Simulation summary

compound & symmetry & method & remark & energy of mixing from In4N2PAs and In4N2PSb in the Cm structure [meV/atom] \\
\hline
triclinic AsIn$_8$N$_4$P$_2$Sb & P1, triclinic & LDA & doubtful: it includes the strain energy of another functional's geometry & 6.406 \\